| compound | method | remark | result |
|---|---|---|---|
| interstitial H in amorphous In-Sn oxide (In:Sn = 9:1) | HISS | a learned potential made the glass; not checked against measurements; leaves out levels buried in the valence band; some of its traps are shallow in r2SCAN, and may ionise in a larger cell | σ across sites of the filled Kohn–Sham defect level (charge -1), hydroxyl with a trapped electron pair 0.61 eV |
| O vacancy occupied by a single H atom in amorphous In-Ga-Sn-O (In:Ga:Sn = 1:1:1) | HISS | a learned potential made the glass; not checked against measurements; leaves out levels buried in the valence band; some of its traps are shallow in r2SCAN, and may ionise in a larger cell | standard deviation over sites of the occupied Kohn-Sham defect level, charge -1 0.80 eV |
| an O vacancy in amorphous In-Nb oxide (In:Nb = 5:1) | hybrid DFT (HSE06) | a learned potential made the glass; probably too shallow; leaves out levels buried in the valence band; some of its traps are shallow in r2SCAN, and may ionise in a larger cell | standard deviation over sites of the occupied Kohn-Sham defect level, charge 0 0.35 eV |
| substitutional H on an O site in amorphous indium antimony oxide (In/Sb = 5/1) | HISS | a learned potential made the glass; not checked against measurements; leaves out levels buried in the valence band; some of its traps are shallow in r2SCAN, and may ionise in a larger cell | standard deviation over sites of the occupied Kohn-Sham defect level, charge -1 0.33 eV |
| oxygen vacancy (V_O) in amorphous aluminum tin zinc oxide with Al:Sn:Zn = 1:2:4 | hybrid DFT (HSE06) | a learned potential made the glass; probably too shallow; leaves out levels buried in the valence band | standard deviation over sites of the occupied Kohn-Sham defect level, charge 0 0.26 eV |
| hydrogen interstitial (H_i) in amorphous In-Ta oxide with In:Ta = 5:1 | DD-PBE0 | a learned potential made the glass; not checked against measurements; leaves out levels buried in the valence band; some of its traps are shallow in r2SCAN, and may ionise in a larger cell | σ across sites of the filled Kohn–Sham defect level (charge -1), hydroxyl with a trapped electron pair 0.25 eV |
| hydrogen interstitial defect in amorphous Ga-Sn-Zn oxide of metal composition Ga:Sn:Zn = 1:2:4 | HISS | a learned potential made the glass; not checked against measurements; leaves out levels buried in the valence band | σ across sites of the filled Kohn–Sham defect level (charge -1), hydroxyl with a trapped electron pair 0.29 eV |
| an O vacancy in amorphous In-Si oxide (In:Si = 14:1) | DD-PBE0 | a learned potential made the glass; leaves out levels buried in the valence band; some of its traps are shallow in r2SCAN, and may ionise in a larger cell | standard deviation over sites of the occupied Kohn-Sham defect level, charge 0 0.48 eV |